First-principles data

Calculations on a surface O atom (bonded to Si, and to Mo of the adsorbate; accepting an H bond from O; 0.7 Å below the adsorbate-free surface's top heavy atom) beside reacted Mo(NtBu)2(NMe2)2 (turned into C12H31MoN4 (with H from the slab, on O)) on amorphous SiO₂ bearing 4.1 OH groups per square nanometer (coverage 0.34 per nm²) with PBEsol ΔSCF on r2SCAN+rVV10 geometries (remark: its lab check passed, but had no case like this; one small patch, and a learned potential made the glass; the surface is metastable, as it has a lower form; other products may be lower) yield a core-level O 1s binding energy (from the vacuum level of the adsorbate-free surface, calibrated to one measured line) of 536.37 eV and a core-level O 1s binding-energy shift (relative to the substrate's own line) of -1.79 eV.
With HSE06 ΔSCF on r2SCAN+rVV10 geometries, we obtain for a surface O atom (bonded to H and Hf, and to Si of the adsorbate; 0.2 Å above the adsorbate-free surface's top heavy atom) beside intact adsorbed Si(nPr)Cl3 on hydroxyl-covered monoclinic HfO₂(-111) with OH densities of 2.3 nm⁻² (terminal) and 2.3 nm⁻² (bridging) (coverage 0.76 per nm²) (remark: its lab check passed, but had no case like this; at best metastable, as a reacted form is lower) a core-level O 1s binding energy (from the vacuum level of the adsorbate-free surface, calibrated to one measured line) of 538.15 eV and a core-level O 1s binding-energy shift (relative to the substrate's own line) of 2.95 eV.